Compound & System & Functional & Remark & log10(k_rev/s⁻¹) at 300 °C, per site at unit coverages \\
\hline
step CH₃OH* + O* → CH₃O* + OH* on Ru(101̄5) with a preadsorbed O coverage of 8.9 nm⁻² & 1.35 nm² cell & harmonic transition-state theory on RPBE//rev-vdW-DF2 & the layer rearranges into a higher form than its reference, and a lower one may exist; the search may have missed a lower arrangement of the layer & 9.6 \\
reaction Rh(EtCp)(cod)* + O* → Rh(cyclo[CH2CH2CHCHCH2CHCHCH])(EtCp)* + OH* on Rh(111) & cod: 1,5-cyclooctadiene & harmonic transition-state theory on rev-vdW-DF2 & this method missed its lab check on barriers; an adsorbate's ring lies on the surface, and has nearly left its metal & -10.5 \\
dissociation of adsorbed NH₃ into adsorbed NH₂ and H on CO-precovered Mo(110) (12.5 CO per nm²) & 1.12 nm² cell & harmonic transition-state theory on RPBE//rev-vdW-DF2 & - & 4.6 \\